Formula	Symmetry	Case	Method	Thermoelectric power (TEP) at 600 K with doping of 1e+18 per cubic centimetre [uV/K]	Thermoelectric power (TEP) at 600 K with doping of 1e+19 per cubic centimetre [uV/K]	Thermoelectric power (TEP) at 600 K with doping of 1e+20 per cubic centimetre [uV/K]
CuAg<sub>2</sub>PS<sub>4</sub>	I-4	electron transport	HSE06 with spin–orbit coupling	-406	-217	-88